{"formula": "In2Si2O7", "sg": "C2/m", "xc": "an independent-particle absorption spectrum (r²SCAN, shifted to HSE06's gap)", "high-frequency dielectric constant ε∞ in the independent-particle approximation": 3.02, "Abbe number Vd": 54.0, "difference in optical absorption threshold between polarizations [eV]": 0.75, "calculated optical absorption edge minus bandgap [eV]": 0.21}
{"formula": "Cs3AsO4", "sg": "No. 160", "xc": "r2SCAN", "density [g/cm3]": 4.65, "energy relative to the most stable decomposition products [meV per atom]": 36, "cohesive energy Ec [eV/atom]": 3.86}
{"formula": "WTeBr4", "sg": "Cc", "xc": "r²SCAN+rVV10", "density [g/cm3]": 5.53, "cohesive energy Ec [eV/atom]": 3.21}
{"formula": "GaSr2SbO6", "sg": "No. 146", "xc": "a calculation of effective masses (r²SCAN on HSE06's structure, without spin-orbit coupling)", "minimum eigenvalue of the hole effective-mass tensor [m_0]": 3.92, "maximum eigenvalue of the hole effective-mass tensor [m_0]": 5.12, "vertical energy spacing from the valence band edge to the next band below [eV]": 0.12, "closest approach in energy of the next band to the lowest conduction band in the vicinity of the CBM [eV]": 3.04, "closest approach in energy of the top valence band to the next lower band around the VBM [eV]": 0.00}
{"formula": "Ta2BS2", "sg": "R-3m", "xc": "r²SCAN+rVV10", "atomic volume [A^3/atom]": 16.3}
{"formula": "YIO4", "sg": "No. 63", "xc": "r²SCAN+rVV10", "magnetic moment [μB per atom]": 0.00}
{"formula": "Pt2BaRa3", "sg": "No. 115", "xc": "r2SCAN", "magnetic moment [μB per atom]": 0.00}
{"formula": "Mo2SrN2", "sg": "No. 164", "xc": "PBEsol", "density [g/cm3]": 7.90, "density of states at the Fermi energy [per eV per atom]": 0.32}